formula & symmetry & case & functional & Abbe coefficient \\
\hline
Ra3Cd2O3S2 & R3m & gap: HSE06, wavelength: 589, thickness: 500 & an independent-particle absorption spectrum (r2SCAN+rVV10, shifted to HSE06's gap) & 13.6 \\
BaBiO$_2$I & Cmcm, no. 63 & gap: HSE06, wavelength: 589, thickness: 500 & an independent-particle absorption spectrum (r2SCAN+rVV10, shifted to HSE06's gap) & 22.7 \\
HoScS$_3$ & R32, no. 155 & gap: HSE06, wavelength: 589, thickness: 500 & an independent-particle absorption spectrum (PBE, shifted to HSE06's gap) & 9.1 \\
BeCO3 & Ama2 & gap: HSE06, wavelength: 589, thickness: 500 & an independent-particle absorption spectrum (r2SCAN, shifted to HSE06's gap) & 73.5 \\
Cs2BaBr4 & I-42d & gap: HSE06, wavelength: 589, thickness: 500 & an independent-particle absorption spectrum (r2SCAN+rVV10, shifted to HSE06's gap) & 34.3 \\
Ca2HgTeO6 & P-1 & gap: HSE06, wavelength: 589, thickness: 500 & an independent-particle absorption spectrum (r2SCAN, shifted to HSE06's gap) & 24.3 \\
GaPO$_4$ & C2, no. 5 & gap: HSE06, wavelength: 589, thickness: 500 & an independent-particle absorption spectrum (r2SCAN, shifted to HSE06's gap) & 73.2 \\
Lu2ZrO3F4 & C2 & gap: HSE06, wavelength: 589, thickness: 500 & an independent-particle absorption spectrum (r2SCAN, shifted to HSE06's gap) & 62.0 \\
alpha-BaAlF$_5$ & - & gap: HSE06, wavelength: 589, thickness: 500 & an independent-particle absorption spectrum (r2SCAN, shifted to HSE06's gap) & 114.2 \\
Li$_2$CoSiO$_4$ & I-42m, no. 121 & gap: HSE06, wavelength: 589, thickness: 500 & an independent-particle absorption spectrum (r2SCAN+U, shifted to HSE06's gap) & 47.2 \\
Mg$_2$CoO$_3$ & Immm, no. 71 & gap: HSE06, wavelength: 400, thickness: 500 & an independent-particle absorption spectrum (r2SCAN+U, shifted to HSE06's gap) & 42.4 \\
AcAlF$_6$ & R-3m, no. 166 & gap: HSE06, wavelength: 150, thickness: 500 & an independent-particle absorption spectrum (r2SCAN+rVV10, shifted to HSE06's gap) & 118.8 \\